FeRhF6 (R-3); r2SCAN+U; effective DOS Nv (T = 300 K): 1.7e+21 cm^-3; separation of the two highest valence bands in the VBM spin channel: 0.00 eV; magnitude of the VBM offset between spin channels: 0.01 eV
BaYInO4 (P2_1/c); r2SCAN; C44: 49.1 GPa; C55: 68.3 GPa; C66: 42.8 GPa; C15: -15.6 GPa; C25: -8.2 GPa; C35: 8.5 GPa
Ta2V4Au3C3 (C2/c); r2SCAN; Ta 5d orbital occupancy per atom: 3.9; mean energy of the filled tantalum 5d states measured from the Fermi level: -3.53 eV; V 3d orbital occupancy per atom: 3.9; mean energy of the filled vanadium 3d states measured from the Fermi level: -2.46 eV; Au 5d orbital occupancy per atom: 9.6; mean energy of the filled gold 5d states measured from the Fermi level: -4.98 eV
YPd8Ag2 (C2/m); r2SCAN; ρλ product along the least favorable axis: 21.8 ×10⁻¹⁶ Ω m²
NdNiB5O10 (P2_1/c); r2SCAN+U; incompressibility: 167 GPa
Sc4Se3S (Cmmm); r2SCAN; average Sc Bader charge: 1.59 e; average Se Bader charge: -1.51 e; average S Bader charge: -1.83 e
MgCoRu2C (P4/mmm); r2SCAN; incompressibility: 207 GPa
NdPdP (P6_3/mmc); r2SCAN; average interband ε₂ between 800 and 2500 nm: 8.4
Tl3Ac2NpSe6 (C2/m); r2SCAN+rVV10; formation energy from the elements: -1.54 eV/atom
InWO4 (P2_1/c); r2SCAN+U; incompressibility: 209 GPa
Mg13In16 (I-43m); r2SCAN; average Mg Bader charge: 1.34 e; average In Bader charge: -1.09 e
TlAgI2 (I4/mcm); r2SCAN+rVV10; electric field gradient Vzz at Tl: 2.05 ×10²¹ V/m²; asymmetry parameter η of the Tl EFG tensor: 0.00; electric field gradient Vzz at Ag: -3.10 ×10²¹ V/m²; asymmetry parameter η of the Ag EFG tensor: 0.00; electric field gradient Vzz at I: 9.40 ×10²¹ V/m²; asymmetry parameter η of the I EFG tensor: 0.44
Na2ZnSbH (P21/m); r2SCAN; mh* along b: 0.45 m_0; effective mass of holes at 6° to the ab-plane normal: 0.77 m_0; mh at 6° to [100]: 2.1 m_0
C8H12FeK2N12 (R-3); r2SCAN+rVV10; formation energy from the elements: -0.23 eV/atom
RaAs3 (C2/m); r2SCAN+rVV10; electronic DOS at the Fermi energy: 0.038 per eV per atom
BaCeAlS4 (P2_1/m); r2SCAN+rVV10; magnetic moment per atom: 0.00 μ_B/atom
Ba2Ag5Al3 (Ibam); r2SCAN; electronic DOS at the Fermi energy: 0.49 per eV per atom
ordered Mg0.5Hg0.5Se (Pmn2_1); r2SCAN+rVV10; hole effective mass along the a axis: 0.22 m_0; effective hole mass along the crystallographic c axis: 1.2 m_0; mh* along b: 15 m_0
WPd6Pt (Amm2); r2SCAN; spectral extent of optical hyperbolicity: 0.00 eV; average interband ε₂ between 800 and 2500 nm: 75
Bi2SnSe4 (R-3m); r2SCAN+rVV10; average Bi Bader charge: 1.08 e; average Sn Bader charge: 0.96 e; average Se Bader charge: -0.78 e
CaPd3Al5 (Cmcm); r2SCAN; bare intraband plasma frequency ħω_p: 4.51 eV; minimum unscreened ħω_p over polarizations: 3.07 eV; energy of the lowest plasmon mode: 14.81 eV; −Re(ε)/Im(ε) at a wavelength of 633 nm: 0.98; percentage of solar radiation absorbed by an opaque slab: 33 %; T_lum (film thickness 10 nm): 41 %
ordered Cs0.5K0.5BeCl3 (C2/c); r2SCAN+rVV10; cell volume per atom: 30.6 Å³ per atom
YZrPt (Pnma); r2SCAN; volume-normalized absorption cross section of a small nanosphere in water (400–700 nm): 17 μm²/μm³; volume-normalized absorption cross section of a small nanosphere in water (700–1350 nm): 6.0 μm²/μm³
NaCa2HgF8 (Pmmm); r2SCAN shifted to the HSE06 gap; static refractive index n(0): 1.88; optical dielectric constant: 3.52; refractive index n (λ = 589 nm): 1.73; zero-frequency electronic birefringence Δn(0): 0.515; birefringence value (Δn) at λ = 589 nm: 1.543; E_onset (direct absorption, α = 1/μm): 1.31 eV